Simulation summary

Ru thermal ALD on a substrate of Ru(0001) (pulse sequence: Ru(1,5-COD)(CO)₃, CH₃CH₂OH), doses: 10 Pa for 2 s then 100 Pa for 10 s, with 5 s purges, cod: 1,5-cyclooctadiene
functional: a mean-field microkinetic model on RPBE//rev-vdW-DF2 (worse than guessing on published processes)
remark: this model missed its lab check; the model has no sink for the precursor's carbon, so any that stays limits growth; no growth of Ru, with solid C favoured; that may be false, as this functional puts deposition too far uphill
net Ru growth per cycle (100 °C): 0.00 atoms/nm²
net Ru growth per cycle (200 °C): 0.00 atoms/nm²
net Ru growth per cycle (300 °C): 0.00 atoms/nm²
net Ru growth per cycle (400 °C): 0.00 atoms/nm²